DFT results

ferrous carbonate in C2/c was studied in r2SCAN+U, where its average vibrational frequency of the iron atoms equals 197 cm-1, its average vibrational frequency of the carbon atoms equals 1008 cm-1 and its average vibrational frequency of the oxygen atoms equals 526 cm-1.
PrS₆Y₃ in P2₁/m was studied in r²SCAN, where its average vibrational frequency of the praseodymium atoms equals 110 cm-1, its average vibrational frequency of the yttrium atoms equals 146 cm-1 and its average vibrational frequency of the sulfur atoms equals 230 cm-1.
Y4TiSi2O9F6 in Cmcm was studied in r²SCAN, where its average vibrational frequency of the yttrium atoms equals 195 cm-1, its average vibrational frequency of the titanium atoms equals 323 cm-1, its average vibrational frequency of the silicon atoms equals 582 cm-1, its average vibrational frequency of the oxygen atoms equals 488 cm-1 and its average vibrational frequency of the fluorine atoms equals 285 cm-1.
B27 titanium monosilicide was studied in r²SCAN, where its average vibrational frequency of the titanium atoms equals 250 cm-1 and its average vibrational frequency of the silicon atoms equals 344 cm-1.
Within r2SCAN+U, MnTi(BO3)2 in R-3 is found to have an average vibrational frequency of the manganese atoms of 178 cm-1, an average vibrational frequency of the titanium atoms of 309 cm-1, an average vibrational frequency of the boron atoms of 884 cm-1 and an average vibrational frequency of the oxygen atoms of 511 cm-1.
Within r2SCAN+rVV10, In₂Se₃TeZn in P1 is found to have an average vibrational frequency of the zinc atoms of 140 cm-1, an average vibrational frequency of the indium atoms of 123 cm-1, an average vibrational frequency of the tellurium atoms of 110 cm-1 and an average vibrational frequency of the selenium atoms of 144 cm-1.
MgN₂Zr in Pnma was studied in r²SCAN, where its average vibrational frequency of the magnesium atoms equals 309 cm-1, its average vibrational frequency of the zirconium atoms equals 231 cm-1 and its average vibrational frequency of the nitrogen atoms equals 500 cm-1.
CdI2-type titanium(II) chloride was studied in r2SCAN+U+rVV10, where its average vibrational frequency of the titanium atoms equals 195 cm-1 and its average vibrational frequency of the chlorine atoms equals 190 cm-1.
BiCa₂MgSb in Cmc2₁ was studied in r2SCAN+rVV10, where its average vibrational frequency of the calcium atoms equals 149 cm-1, its average vibrational frequency of the magnesium atoms equals 220 cm-1, its average vibrational frequency of the bismuth atoms equals 69 cm-1 and its average vibrational frequency of the antimony atoms equals 104 cm-1.
Within r2SCAN+U, O₆SbScV in C2/c is found to have an average vibrational frequency of the scandium atoms of 240 cm-1, an average vibrational frequency of the vanadium atoms of 317 cm-1, an average vibrational frequency of the antimony atoms of 230 cm-1 and an average vibrational frequency of the oxygen atoms of 459 cm-1.
Within r²SCAN, banalsite (Al₄BaNa₂O₁₆Si₄) in Iba2 is found to have an average vibrational frequency of the sodium atoms of 173 cm-1, an average vibrational frequency of the barium atoms of 104 cm-1, an average vibrational frequency of the aluminum atoms of 491 cm-1, an average vibrational frequency of the silicon atoms of 601 cm-1 and an average vibrational frequency of the oxygen atoms of 508 cm-1.
Within r2SCAN+U, Ag₂F₈NiRh in P2/m is found to have an average vibrational frequency of the silver atoms of 109 cm-1, an average vibrational frequency of the nickel atoms of 225 cm-1, an average vibrational frequency of the rhodium atoms of 253 cm-1 and an average vibrational frequency of the fluorine atoms of 286 cm-1.
Chevrel-phase Mo₃Te₄ was studied in r²SCAN, where its phonon band centre equals 146 cm-1, its Debye temperature θD from the average phonon frequency equals 281 K, its width of the widest forbidden frequency range between phonon bands equals 14 cm-1, its E_ZPE equals 27.2 meV/atom and its cV(298 K) equals 0.208 J g⁻¹ K⁻¹.
N₃PZr in C2/c was studied in r²SCAN, where its average vibrational frequency of the zirconium atoms equals 205 cm-1, its average vibrational frequency of the phosphorus atoms equals 553 cm-1 and its average vibrational frequency of the nitrogen atoms equals 601 cm-1.
Within r²SCAN, Pd2Ga2Al in P-3m1 is found to have an average vibrational frequency of the palladium atoms of 136 cm-1, an average vibrational frequency of the gallium atoms of 145 cm-1 and an average vibrational frequency of the aluminum atoms of 249 cm-1.
Ag₂BaS₃SeV in P1 was studied in r²SCAN, where its average vibrational frequency of the silver atoms equals 73 cm-1, its average vibrational frequency of the barium atoms equals 74 cm-1, its average vibrational frequency of the vanadium atoms equals 252 cm-1, its average vibrational frequency of the selenium atoms equals 128 cm-1 and its average vibrational frequency of the sulfur atoms equals 213 cm-1.